cobaltic chloride [P3$_{2}$12, No. 153] by PBE0 => calculated band gap 3.92 eV